First-principles data

1. PdCu15 (space group P-6m2): GGA-PBEsol lowest Γ-point phonon frequency excluding acoustic modes (imaginary reported as negative) 74.31 cm-1
2. In3GaAl2Sb6 (space group C222): SevenNet-l3i5 (machine-learned potential) lowest Γ-point phonon frequency excluding acoustic modes (imaginary reported as negative) 39.90 cm-1
3. PbHg4S5 (space group I4/mmm): PET-OMat-S (machine-learned potential) lowest Γ-point phonon frequency excluding acoustic modes (imaginary reported as negative) 20.96 cm-1
4. ZrTaV6 (space group Amm2): MACE-MPA-0 (machine-learned potential) lowest Γ-point phonon frequency excluding acoustic modes (imaginary reported as negative) 93.17 cm-1
5. GaAl4As4Sb (space group Imm2): MACE-MPA-0 (machine-learned potential) lowest Γ-point phonon frequency excluding acoustic modes (imaginary reported as negative) 57.01 cm-1
6. CaNi2Pd2Al6 (space group Amm2): GGA-PBEsol lowest Γ-point phonon frequency excluding acoustic modes (imaginary reported as negative) 104.5 cm-1
7. Nb3GaC2 (space group P63/mmc): GGA-PBEsol lowest Γ-point phonon frequency excluding acoustic modes (imaginary reported as negative) 63.94 cm-1
8. MoCo2Al (space group Fm-3m): SevenNet-l3i5 (machine-learned potential) lowest Γ-point phonon frequency excluding acoustic modes (imaginary reported as negative) -137.3 cm-1
9. WIr8 (space group I4/mmm): GGA-PBEsol lowest Γ-point phonon frequency excluding acoustic modes (imaginary reported as negative) 110.2 cm-1
10. MgLa2HfO6 (space group R-3): MACE-MPA-0 (machine-learned potential) lowest Γ-point phonon frequency excluding acoustic modes (imaginary reported as negative) -50.07 cm-1
11. KLuO2 (space group P63/mmc): GGA-PBEsol lowest Γ-point phonon frequency excluding acoustic modes (imaginary reported as negative) 40.93 cm-1
12. CrFe (space group Pmma): GGA-PBEsol lowest Γ-point phonon frequency excluding acoustic modes (imaginary reported as negative) -42.16 cm-1
13. CrRh6Au (space group P4/mmm): SevenNet-l3i5 (machine-learned potential) lowest Γ-point phonon frequency excluding acoustic modes (imaginary reported as negative) 79.71 cm-1
14. La2GaAl2Sb (space group P-6m2): PET-MAD-S 1.6 (machine-learned potential) lowest Γ-point phonon frequency excluding acoustic modes (imaginary reported as negative) 48.42 cm-1
15. TiNiCu2 (space group F-43m): HSE lowest Γ-point phonon frequency excluding acoustic modes (imaginary reported as negative) 134.8 cm-1
16. CSe2 (carbon diselenide) (space group P42/mnm), external pressure of 0.5 GPa: rVV10 lowest Γ-point phonon frequency excluding acoustic modes (imaginary reported as negative) 37.24 cm-1